DFT results

We ran HSE06 on Sc11Ga4SnO24 (space group P1) and found that its formation energy is -3.10 eV per atom.
We ran r²SCAN+U on CaMnFeO4 (space group Pnma) and found that its formation energy is -2.28 eV per atom.
When Ru2TaGe (space group No. 139) is calculated with r²SCAN, the formation energy is -0.36 eV per atom.
We ran r²SCAN on TaRu4Al3 (space group P4/mmm) and found that its formation energy is -0.79 eV per atom.
When Ho2ScOsB8 (space group Pmc21) is calculated with r²SCAN, the formation energy is -0.71 eV per atom.
When Li6Mg6In6Te17Se (space group No. 1) is calculated with HSEsol, the formation energy is -0.83 eV per atom.
When Ba2Ca13Ti15Tc2O48 (space group P1) is calculated with r²SCAN, the formation energy is -3.27 eV per atom.
We ran r²SCAN+rVV10 on InHf2S4 (space group No. 10) and found that its formation energy is -1.48 eV per atom.
We ran r²SCAN+rVV10 on Lu2S3 (space group R-3c) and found that its formation energy is -2.32 eV per atom.
We ran r²SCAN+rVV10 on Sc5Te4Se4 (space group No. 2) and found that its formation energy is -1.57 eV per atom.
When ScTiN2 (space group I41/amd) is calculated with r²SCAN, the formation energy is -2.04 eV per atom.
We ran r²SCAN on CsTi4O8 (space group C2/m) and found that its formation energy is -3.18 eV per atom.